Calculated properties

AgSn3Sr2 [No. 25]; r²SCAN; field gradient Vzz (Ag): 11.4 ×10²¹ V/m²; field gradient's asymmetry (Ag): 0.51